aluminum indium oxide (AlInO₂) in I4mm, #107 by GGA-PBEsol -> conduction-band effective mass 0.26 m0
K₂MgGeS₄ in I-42m, #121 by r²SCAN -> conduction-band effective mass 0.74 m0
SnGe5N8 in F-43m by BEEF-vdW -> conduction-band effective mass 0.14 m0
copper silver cobalt bromide (CuAgCoBr₄) in I-4, #82 by PBEsol+U (remark: doubtful) -> conduction-band effective mass 6.38 m0
KRbI₂O₆ in Pm, #6 by DFT-LDA -> conduction-band effective mass 0.51 m0
zirconium iridium bismuth antimonide (Zr₂Ir₂BiSb) in P-4m2, #115 by r²SCAN -> conduction-band effective mass 0.19 m0
Sc5CuS8 in F-43m by GGA-PBEsol -> conduction-band effective mass 0.57 m0
Li₂YScSe₂S₂ in P2/m, #10 by EV93 -> conduction-band effective mass 0.59 m0
Cu2InGaO4 in P-6m2 by r2SCAN+D3(BJ) -> conduction-band effective mass 0.53 m0
Na₂BiIO₆ in Fm-3m, #225 by TASK -> conduction-band effective mass 0.30 m0
Cs2SrSnTe4 in I-42m by GGA-PBEsol -> conduction-band effective mass 0.40 m0
hafnium tantalum tungsten oxide (HfTa₂WO₁₀) in P4mm, #99 by PBEsol+U -> conduction-band effective mass 0.91 m0